Computed values

Q: What does HSE06 on r2SCAN+rVV10 geometries give for nitrogen substituted on the oxygen site at the 180° domain wall on (010) in ferroelectric Pca2_1 HfO₂ (with the tetragonal pattern kept and the polar layers in register, at -2% biaxial strain across the polar axis, charge -1, defect at (0.25, 0.75, 0.25) of the non-polar parent's cell, 3-fold O site, one defect per 52 Å² of wall) (remark: not checked against measurements; uncorrected for its images' field, which can attract the wall)?
A: The absolute value of the defect energy difference between the two domains is 0.001 eV.